DFT results

reaction TiF$_4$* + AlH$_2$* → AlH$_2$F* + TiF$_3$* on the Al-terminated Al$_3$Ti(110) surface
functional: harmonic transition-state theory on rev-vdW-DF2
remark: this method missed its lab check on barriers; the saddle has no imaginary mode on a rigid slab
base-10 logarithm of the per-site forward rate constant in s⁻¹ at 200 °C and unit coverages: 6.9
base-10 logarithm of the per-site forward rate constant in s⁻¹ at 300 °C and unit coverages: 7.9
base-10 logarithm of the per-site forward rate constant in s⁻¹ at 400 °C and unit coverages: 8.7
log10 of the site-normalized backward rate constant in s⁻¹ at unit coverages, 300 °C: 11.5